Calculated properties

Ni solute at the Σ9(221)[1-10] STGB in fcc Ag, one Ag atom replaced by solute per 0.76 nm² of GB, 0.6 Å from the boundary plane / r2SCAN meta-GGA (remark: this method missed its lab check) / dopant or impurity segregation energy, bulk Ag substitutional site as zero (negative if trapped): -0.05 eV